Task: estimate the B3LYP-D4/C-PCM with 12 explicit outer waters result for the [Mn(C6H4O2)2(H2O)]²⁻ anion in water (trigonal bipyramidal, sextet, ligand bound by 4 phenolic O; ligand, in any protonation state: catecholate).
Answer: mean Mn–OAr bond length 2.139 Å, average Mn–O distance to the coordinated water molecules 2.206 Å, hydrogen-bond number NHB (donor: solute, acceptor: outer waters) 2 and number of H-bonds accepted by the solute from the outer waters 9

Task: estimate the G0W0@ωB97X-D3(BJ)//ωB97X-D3(BJ) result for gaseous benzotriazole.
Answer: BE of occupied level 7 (levels counted from the highest, degeneracies grouped) 13.2 eV, BE of occupied level 8 (levels counted from the highest, degeneracies grouped) 13.5 eV, BE of occupied level 9 (levels counted from the highest, degeneracies grouped) 15.4 eV, BE of occupied level 10 (levels counted from the highest, degeneracies grouped) 15.7 eV, BE of occupied level 11 (levels counted from the highest, degeneracies grouped) 15.9 eV and BE of occupied level 12 (levels counted from the highest, degeneracies grouped) 17.5 eV

Task: estimate the r²SCAN ΔSCF on r²SCAN+rVV10 geometries result for a W atom (in Cl5W; bonded to 5 Cl, and to O of the surface) of reacted WCl6 (split into Cl5W (on Hf and O) and Cl (on Hf)) on amorphous HfO2 with 6.7 OH per nm² (coverage 0.84 per nm²) (remark: its lab check passed, but had no case like this; one small patch, and a learned potential made the glass; its calibration, in a metal, may not carry over; other products may be lower; less sure, as electrons probably drifted into a level that the hole pulls down; functionals disagree widely; less sure for a transition metal in a compound).
Answer: W 4f7/2 BE (vs. E_vac of the adsorbate-free surface, one-point calibration to experiment) 40.79 eV

Task: estimate the HSE06 on r²SCAN geometries result for AlP (F-43m) with Ge on 3.12% of the P sites (7.6×10²⁰ cm⁻³) (periodic array of neutral dopants, at the undoped r2SCAN lattice, site symmetry -43m, no spin-orbit coupling) (remark: not checked against measurements; another form is close in energy, and other methods may prefer it; its carriers are neither clearly free nor bound; the valence band edge is ill-defined).
Answer: theoretical ⟨E⟩ − Ev of the majority-spin impurity band in the bandgap 0.13 eV, theoretical minimum energy E_min of the impurity-derived majority-spin gap states (vs. VBM) -0.07 eV, theoretical upper edge of the majority-spin impurity band in the gap, measured from the valence band maximum 0.23 eV, degree of filling of the spin-majority impurity band in the forbidden gap 100 %, fraction of the majority-spin in-gap impurity band localized on Ge 23 % and contribution of the atoms neighboring Ge to the majority-spin in-gap impurity band 12 %

Q: What does ωB97M-V//ωB97X-D3(BJ) give for the gas-phase dissociative ionization e⁻ + Sn(hmds)(OH) → Sn(OH)⁺ + hmds + 2 e⁻ (hmds: bis(trimethylsilyl)amido) (remark: not checked against measurements)?
A: The thermochemical onset at 0 K is 10.20 eV.

Task: estimate the harmonic transition-state theory on r²SCAN+rVV10//rev-vdW-DF2 result for the reaction Ru(cymene)* → Ru* + cymene* on Ru(10-15) (cymene: p-cymene) (remark: the same calculation in rev-vdW-DF2 missed its lab check on barriers; an adsorbate's ring lies on the surface, and has nearly left its metal; DFT didn't follow the whole path; an earlier saddle may be higher).
Answer: log₁₀ of the forward rate constant kf (s⁻¹) at 200 °C -0.9, log₁₀ of the forward rate constant kf (s⁻¹) at 300 °C 1.6 and log₁₀ of the forward rate constant kf (s⁻¹) at 400 °C 3.5

Q: What does CCSD(T)//ωB97X-D3(BJ) give for the gas-phase ligand-exchange reaction SnH2Cl2 + BH3 → SnH3Cl + BH2Cl (remark: not checked against measurements)?
A: The molar reaction enthalpy ΔrH at T = 298 K is -12.9 kJ/mol.

Q: What does rev-vdW-DF2 give for In_6 on clean Si(100)-p(2×2) with buckled dimers (no reaction with the surface) (remark: the same calculation in r2SCAN+rVV10 missed its lab check; the flat form isn't level)?
A: The flat-lying to heaped or upright conversion energy is 1.15 eV.